Simulation summary

According to DFT (r2SCAN), Ti2GeN (space group P63/mmc, no. 194) has a crystallographic density D_x of 5.94 g/cm^3, a formation energy with respect to competing phases of 24 meV atom⁻¹, a crystal binding energy relative to isolated atoms of 5.81 eV/atom and an electronic DOS g(E_F) of 0.50 per eV per atom.

According to DFT (r2SCAN), Pd5ZnS (space group P4/mmm, no. 123) has a crystallographic density D_x of 10.02 g/cm^3, a formation energy with respect to competing phases of 5 meV atom⁻¹, a crystal binding energy relative to isolated atoms of 3.92 eV/atom and an electronic DOS g(E_F) of 0.31 per eV per atom.

According to DFT (r2SCAN), Ni3PdSn4 (space group P21/m, no. 11) has a crystallographic density D_x of 8.84 g/cm^3, a formation energy with respect to competing phases of 13 meV atom⁻¹, a crystal binding energy relative to isolated atoms of 4.16 eV/atom and an electronic DOS g(E_F) of 0.47 per eV per atom.

At the DFT (r2SCAN) level, Heusler Ni2TiGa (space group Fm-3m, no. 225) shows a crystallographic density D_x of 7.87 g/cm^3, a crystal binding energy relative to isolated atoms of 4.76 eV/atom and an electronic DOS g(E_F) of 0.836 per eV per atom.

According to DFT (r2SCAN), SrGe2 (space group P-3m1) has a crystallographic density D_x of 5.08 g/cm^3, a formation energy with respect to competing phases of -47 meV atom⁻¹, a crystal binding energy relative to isolated atoms of 3.75 eV/atom and an electronic DOS g(E_F) of 0.09 per eV per atom.

According to r2SCAN+rVV10, In2Te2S (space group Imm2) has a crystallographic density D_x of 5.25 g/cm^3, a formation energy with respect to competing phases of 45 meV atom⁻¹ and a crystal binding energy relative to isolated atoms of 3.17 eV/atom.

According to DFT (r2SCAN), W3Al2Si4 (space group C2, no. 5) has a crystallographic density D_x of 9.54 g/cm^3, a formation energy with respect to competing phases of -1 meV atom⁻¹, a crystal binding energy relative to isolated atoms of 5.80 eV/atom and an electronic DOS g(E_F) of 0.37 per eV per atom.

At the r2SCAN+rVV10 level, Bi2OS2 (space group P4/nmm, no. 129) shows a crystallographic density D_x of 7.63 g/cm^3, a formation energy with respect to competing phases of -5 meV atom⁻¹ and a crystal binding energy relative to isolated atoms of 3.61 eV/atom.